| crystal | space group | theory | result |
|---|---|---|---|
| SrIrGe | P63/mmc | r²SCAN | mean Bader basin volume V_Bader of Sr 19.1 Å^3; mean Bader basin volume V_Bader of Ir 30.6 Å^3; mean Bader basin volume V_Bader of Ge 21.2 Å^3 |
| NiRh4Ga5 | P4/mmm | r²SCAN | mean Bader basin volume V_Bader of Ni 12.1 Å^3; mean Bader basin volume V_Bader of Rh 16.3 Å^3; mean Bader basin volume V_Bader of Ga 11.0 Å^3 |